Computed values

PBEsol ΔSCF on r2SCAN+rVV10 geometries predicts that a C atom (in a molecule with no bond to the surface; bonded to 4 C) of intact adsorbed dicobalt hexacarbonyl tert-butylacetylene on hydroxylated α-Al2O3(0001) surface with 15.3 bridging OH groups per nm² (coverage 0.73 per nm²) (remark: not checked against measurements) has a core-level C 1s binding-energy shift (relative to C bonded to 4 C in gaseous CCTBA) of -0.91 eV.
r2SCAN ΔSCF on r2SCAN+rVV10 geometries gives a C atom (in CF; bonded to F, and to 4 W of the surface) of reacted CF3 (split into CF (on W) and 2 × F (on W)) on adsorbate-free W (110) facet (coverage 0.88 per nm²) (remark: not checked against measurements; other products may be lower) a shift in C 1s core ionisation energy (binding energy plus adsorbate-free surface work function) relative to carbon attached to 4 H in CH4 gas of -1.40 eV, an initial-state C 1s binding energy shift (vs. C bound to 4 H in gaseous CH4, work function of the adsorbate-free surface added) of 3.51 eV and a final-state (FS) term of the C 1s CLS (ref. C bound to 4 H in CH4 gas, adsorbate-free surface WF added) of -4.91 eV.
r2SCAN ΔSCF on r2SCAN+rVV10 geometries predicts that a C atom (in C2H6GaO; bonded to 3 H and O) of the adsorbed product of the step O-GaMe2* + N2O → O-GaMe(OMe)* + N2 (earlier: GaMe3 binds at O-H and loses Me as CH4) on hydroxylated β-Ga2O3(010) surface with 5.8 terminal and 5.8 bridging OH groups per nm² (coverage 0.73 per nm²) (remark: not checked against measurements; the product may have lower forms) has a chemical shift ΔE_b of the C 1s core level relative to C with 3 H and one Ga as bonded neighbours in an isolated Ga(CH3)3 molecule of 1.77 eV, a C 1s initial-state shift with respect to C bound to 3 H and Ga in the gas-phase GaMe3 molecule of 2.35 eV and a C 1s core-level shift, final-state (screening) term, referenced to C bound to 3 H and Ga in gaseous Ga(CH3)3 of -0.58 eV.
RPBE ΔSCF on r2SCAN+rVV10 geometries gives a C atom (bonded to 3 H and C; one of 6 alike) of intact adsorbed W(NtBu)2(NMe2)2 on distorted form of the adsorbate-free c-TaN(100) surface (coverage 0.65 per nm²) (remark: not checked against measurements; the thin slab distorts; the surface is metastable, as it has a lower form; the slab is probably too thin, so it may be 0.4 eV off; at best metastable, as a reacted form is lower; a bond of the surface opens; the hole is probably overscreened in this small cell; a charge-transfer final state, so the main line may lie higher) a core-level C 1s binding-energy shift (relative to C bonded to 3 H and C in gaseous W(NtBu)2(NMe2)2, after adding the adsorbate-free surface's work function) of -0.79 eV.
PBEsol ΔSCF on r2SCAN+rVV10 geometries predicts that a C atom (bonded to O and Co, and to Ir of the surface; one of 3 alike) of intact adsorbed Co(CO)3(NO) on adsorbate-free Ir (111) facet (coverage 0.98 per nm²) (remark: not checked against measurements; at best metastable, as a reacted form is lower) has a C 1s BE shift (adsorbate-free surface WF added, ref. C bound to O and Co in Co(CO)3(NO) gas) of -2.19 eV.
r2SCAN ΔSCF on r2SCAN+rVV10 geometries gives a C atom (bonded to 3 H and C) of intact adsorbed Si(nPr)(OMe)3 on Ru(0001), with a quarter layer of O in hcp hollows (2×2) (coverage 0.57 per nm²) (remark: not checked against measurements) a core-level C 1s binding-energy shift (relative to C bonded to 3 H and C in gaseous Si(nPr)(OMe)3, after adding the adsorbate-free surface's work function) of -0.69 eV, an initial-state part of the C 1s shift (relative to C bonded to 3 H and C in gaseous Si(nPr)(OMe)3, after adding the adsorbate-free surface's work function) of 0.85 eV and a final-state (screening) part of the C 1s shift (relative to C bonded to 3 H and C in gaseous Si(nPr)(OMe)3, after adding the adsorbate-free surface's work function) of -1.54 eV.
r2SCAN ΔSCF on r2SCAN+rVV10 geometries predicts that a C atom (bonded to 3 H and In; C-In 2.21 Å; one of 2 alike) of intact adsorbed InMe3 on (10-10) surface of β-Si3N4 with NH2 and NH coverages of 4.5 and 4.5 nm⁻² (coverage 0.76 per nm²) (remark: not checked against measurements) has a C 1s binding energy shift with respect to C bound to 3 H and one In in gaseous trimethylindium of -1.70 eV, an initial-state part of the C 1s shift relative to C bonded to 3 H and In in gaseous InMe3 of -0.62 eV and a final-state (screening) part of the C 1s shift relative to C bonded to 3 H and In in gaseous InMe3 of -1.08 eV.
RPBE ΔSCF on r2SCAN+rVV10 geometries predicts that a C atom (in C6H14NSi; bonded to H, N and 2 C; one of 2 alike) of reacted SiH3(NiPr2) (split into C6H14NSi (on Ta) and 3 × H (on Ta)) on bare Ta(110) (coverage 0.81 per nm²) (remark: not checked against measurements; other products may be lower; a charge-transfer final state, so the main line may lie higher) has a core-level C 1s binding-energy shift (relative to C bonded to H, N and 2 C in gaseous SiH3(NiPr2), after adding the adsorbate-free surface's work function) of -1.25 eV.
PBEsol ΔSCF on r2SCAN+rVV10 geometries predicts that a C atom (in CHO2; bonded to H and 2 O) of reacted HCOOH (split into CHO2 (on Hf) and H (on O)) on hydroxylated monoclinic HfO2(001), with 7.6 bridging OH per nm² (coverage 0.95 per nm²) (remark: not checked against measurements; other products may be lower; less sure, as electrons probably drifted into a level that the hole pulls down) has a C 1s core-level shift relative to C bonded to H and 2 O in gas-phase HCOOH of -2.11 eV.
HSE06 ΔSCF on r2SCAN+rVV10 geometries predicts that a C atom (bonded to 3 H and C; C-C 1.57 Å) of intact adsorbed ZnEt2 on AlN(0001) with 3/4 ML of F (1 ML = one per top-layer Al atom) (coverage 1.00 per nm²) (remark: not checked against measurements; the slab has an unscreened polarization field; at best metastable, as a reacted form is lower; a bond of the surface opens) has a core-level C 1s binding-energy shift relative to C bonded to 3 H and C in gaseous ZnEt2 of 0.78 eV.
HSE06 ΔSCF on r2SCAN+rVV10 geometries predicts that a C atom (bonded to 3 H and N; one of 4 alike) of intact adsorbed Zr(NEtMe)4 on dried a-SiO2 slab with a free OH coverage of 1.4 nm⁻² and strained Si exposed at the surface (coverage 0.69 per nm²) (remark: not checked against measurements; one small patch, and a learned potential made the glass; the surface is metastable, as it has a lower form; at best metastable, as a reacted form is lower) has a C 1s core-level binding-energy shift relative to C bonded to 3 H and N in gaseous Zr(NEtMe)4, averaged over 4 such atoms of 0.31 eV.
RPBE ΔSCF on r2SCAN+rVV10 geometries predicts that a C atom (in C4H12NSi; bonded to 2 H, N and C; one of 2 alike) of the adsorbed product of the step N-H* + SiH2(NEt2)2 → N-SiH2(NEt2)* + HNEt2 on TiN(111) with a complete NH monolayer at the would-be N positions (coverage 1.08 per nm²) (remark: not checked against measurements; an idealized termination; the product may have lower forms; the hole is probably overscreened in this small cell) has a core-level C 1s binding-energy shift (relative to C bonded to 2 H, N and C in gaseous SiH2(NEt2)2, after adding the adsorbate-free surface's work function) of -1.71 eV.
r2SCAN ΔSCF on r2SCAN+rVV10 geometries gives a C atom (bonded to H and 2 C, and to 3 Mo of the surface) of intact adsorbed RuCp2 on adsorbate-free Mo (110) facet (coverage 0.89 per nm²) (remark: not checked against measurements; partly dissociated, with a bond stretched by over 18%) a work-function-corrected C 1s BE shift (adsorbate-free surface Φ added) relative to C bonded to H, 2 C and Ru in gas-phase Ru(C5H5)2 of -1.08 eV, an initial-state part of the C 1s shift (relative to C bonded to H, 2 C and Ru in gaseous RuCp2, after adding the adsorbate-free surface's work function) of 1.67 eV and a final-state (screening) part of the C 1s shift (relative to C bonded to H, 2 C and Ru in gaseous RuCp2, after adding the adsorbate-free surface's work function) of -2.75 eV.
r2SCAN ΔSCF on r2SCAN+rVV10 geometries predicts that a C atom (in CH3; bonded to 3 H, and to Si of the surface; one of 2 alike) of reacted InMe3 (split into CH3In (on Si) and 2 × CH3 (on Si)) on Si(111)-2×2 with adatoms plus rest atoms, clean (coverage 0.65 per nm²) (remark: not checked against measurements; the real surface's full reconstruction is left out; other products may be lower) has a C 1s binding energy shift with respect to C bound to 3 H and one In in gaseous trimethylindium of -0.68 eV, an initial-state part of the C 1s shift relative to C bonded to 3 H and In in gaseous InMe3 of 0.91 eV and a final-state (screening) part of the C 1s shift relative to C bonded to 3 H and In in gaseous InMe3 of -1.59 eV.
r2SCAN ΔSCF on r2SCAN+rVV10 geometries gives a C atom (in C5HF6O2; bonded to O and 2 C; one of 2 alike) of reacted hexafluoroacetylacetone (enol) (split into C5HF6O2 (on Zn) and H (on O)) on pristine (10-10)-oriented slab of wurtzite-phase ZnO (coverage 0.75 per nm²) (remark: not checked against measurements; other products may be lower; less sure, as electrons probably drifted into a level that the hole pulls down) a core-level C 1s binding-energy shift (relative to C bonded to O and 2 C in gaseous Hhfac, a mean over 2 such atoms) of -1.94 eV and a final-state (screening) part of the C 1s shift (relative to C bonded to O and 2 C in gaseous Hhfac, a mean over 2 such atoms) of -1.57 eV.
PBEsol ΔSCF on r2SCAN+rVV10 geometries gives a C atom (in C8H24N4Ta; bonded to 3 H and N; one of 8 alike) of reacted Ta(NMe2)5 (split into C8H24N4Ta (on Rh) and C2H6N (on Rh)) on bare Rh(111) (coverage 1.01 per nm²) (remark: not checked against measurements; other products may be lower; the hole is probably overscreened in this small cell; a charge-transfer final state, so the main line may lie higher) a C 1s BE shift (adsorbate-free surface WF added, ref. C bonded to 3 H and N in PDMAT gas) of 0.66 eV.
HSE06 ΔSCF on r2SCAN+rVV10 geometries predicts that a C atom (in C2H5O; bonded to 3 H and C) of reacted EtOH (split into C2H5O (on Si) and H (on C)) on clean hexagonal 4H-SiC(11-20) (coverage 0.93 per nm²) (remark: not checked against measurements; other products may be lower) has a C 1s CLS vs. C bonded to 3 H and C in gas-phase ethanol of -0.90 eV.
r2SCAN ΔSCF on r2SCAN+rVV10 geometries gives a C atom (in C6H15O3Ti; bonded to 3 H and C; one of 3 alike) of the adsorbed product of the step O-H* + Ti(OEt)4 → O-Ti(OEt)3* + EtOH on (001)-oriented anatase TiO2 after surface hydroxylation (4.7 × 10¹⁴ terminal OH groups/cm²) (coverage 0.78 per nm²) (remark: not checked against measurements; the real surface's full reconstruction is left out; the product may have lower forms) a core-level C 1s binding-energy shift (relative to C bonded to 3 H and C in gaseous Ti(OEt)4) of -0.14 eV, an initial-state part of the C 1s shift (relative to C bonded to 3 H and C in gaseous Ti(OEt)4) of 0.73 eV and a final-state (screening) part of the C 1s shift (relative to C bonded to 3 H and C in gaseous Ti(OEt)4) of -0.87 eV.
HSE06 ΔSCF on r2SCAN+rVV10 geometries gives a C atom (in C12H33HfN4; bonded to 2 H, N and C; one of 4 alike) of reacted Hf(NEtMe)4 (turned into C12H33HfN4 (with H from the slab, on Ga and O)) on amorphous InGaZnO4 with a surface OH density of 6.9 nm⁻² (coverage 0.43 per nm²) (remark: not checked against measurements; one small patch, and a learned potential made the glass; the surface is metastable, as it has a lower form; other products may be lower) a carbon 1s core-electron binding energy shift (ΔCEBE) from C bonded to 2 H, N and C in gaseous tetrakis(ethylmethylamino)hafnium of -0.50 eV.
PBEsol ΔSCF on r2SCAN+rVV10 geometries predicts that a C atom (in C4H10Ga; bonded to 3 H and C; one of 2 alike) of reacted GaEt3 (split into C4H10Ga (on Ge) and C2H5 (on Ge)) on Ge(100)-p(2×2) (clean, buckled dimers) (coverage 0.78 per nm²) (remark: not checked against measurements; other products may be lower) has a C 1s core-level shift (CLS) referenced to the C atom with 3 H and one C as neighbors in an isolated GaEt3 molecule of -1.05 eV.
r2SCAN ΔSCF on r2SCAN+rVV10 geometries predicts that a C atom (bonded to 3 H and C) of intact adsorbed BuPO3H2 on adsorbate-free Cu (111) facet (coverage 0.67 per nm²) (remark: not checked against measurements) has a core-level C 1s binding-energy shift (relative to C bonded to 3 H and C in gaseous BuPO3H2, after adding the adsorbate-free surface's work function) of -1.25 eV, an initial-state part of the C 1s shift (relative to C bonded to 3 H and C in gaseous BuPO3H2, after adding the adsorbate-free surface's work function) of 0.53 eV and a final-state (screening) part of the C 1s shift (relative to C bonded to 3 H and C in gaseous BuPO3H2, after adding the adsorbate-free surface's work function) of -1.78 eV.
HSE06 ΔSCF gives a C atom (bonded to 3 Si at 1.88 to 1.90 Å and 1 P at 1.89 Å; bonded to the added P; 1.3 Å into the 4H-SiC from the interface at the Si face (0001) of 4H-SiC) at a C dangling bond (backed by three C, a C on a Si site of the top layer) with P in place of the C (charge 0; 0.6 Å into the 4H-SiC from the interface at the Si face (0001) of 4H-SiC) in a stack of SiO2 on the polar faces of 4H-SiC (model 4) (remark: atoms' shifts narrowly missed their lab check; one small model of the interface) a C 1s core-level shift relative to the same atom in the defect-free structure of -0.29 eV.
PBEsol ΔSCF on r2SCAN+rVV10 geometries gives a C atom (in C11H24N3Zr; bonded to 3 H and N; one of 6 alike) of reacted ZrCp(NMe2)3 (turned into C11H24N3Zr (with H from the slab, on O)) on Si0.5Ge0.5(100) passivated with OH on the Si end and H on the Ge end of every dimer, switching sides from one dimer to the next in the row (coverage 0.82 per nm²) (remark: not checked against measurements; one random arrangement of the alloy; other products may be lower) a C 1s binding energy shift with respect to C bound to 3 H and one N in gas-phase CpZr(NMe2)3 of -0.69 eV.
PBEsol ΔSCF on r2SCAN+rVV10 geometries gives a C atom (bonded to H, 2 C and Ru; C-C 1.50 to 1.51 Å, C-Ru 2.14 Å) of intact adsorbed RuCp2 on clean RuAl(110) surface (coverage 1.00 per nm²) (remark: not checked against measurements; partly dissociated, with a bond stretched by over 18%; at best metastable, as a reacted form is lower) a work-function-corrected C 1s BE shift (adsorbate-free surface Φ added) relative to C bonded to H, 2 C and Ru in gas-phase Ru(C5H5)2 of -1.36 eV.